DFT-PBE predicts that SbIn2Bi3 (#187) has an a of 4.330 Å and a c-axis length of 11.96 Å.